Calculated properties

Calculations on Li5BO4 (Cmcm, No. 63) with HSE06 yield a calculated minimum direct band gap of 7.53 eV.
Calculations on Mn2Rh4AlSi (R-3m, No. 166) with r2SCAN yield a formation enthalpy of -0.83 eV atom⁻¹.
With r2SCAN+rVV10, we obtain for MgH2F4 (Pnnm, No. 58) a calculated bandgap energy of 8.28 eV.
With r2SCAN+rVV10, we obtain for K2NaCoCl6 (C2/m, No. 12) a ρ of 2.65 g/cm³, an energy above the lowest-energy combination of other phases of 23 meV atom⁻¹ and a cohesive energy per atom of 3.30 eV atom⁻¹.
Calculations on Mn2HgSb2 (I4/mmm) with r2SCAN yield a ρ of 5.19 g/cm³, an energy above the lowest-energy combination of other phases of 173 meV atom⁻¹ and a cohesive energy per atom of 2.42 eV atom⁻¹.
With r2SCAN, we obtain for Pd3Se2S4 (C2/c, No. 15) an average volume per atom of 22.7 Å³/atom.
With r2SCANh, we obtain for Cs2MnCl5 (P4/mmm, No. 123) a r2SCANh band gap of 2.00 eV and a minimum direct gap minus fundamental gap from r2SCANh of 0.02 eV.
Calculations on β-MnSe with r2SCAN+rVV10 yield a ρ of 4.53 g/cm³, an energy above the lowest-energy combination of other phases of 24 meV atom⁻¹ and a cohesive energy per atom of 3.99 eV atom⁻¹. In experiments on MnSe (Fm-3m), the density is 5.59 g/cm³ and the cohesive energy is 680 kJ/mol (heats of formation).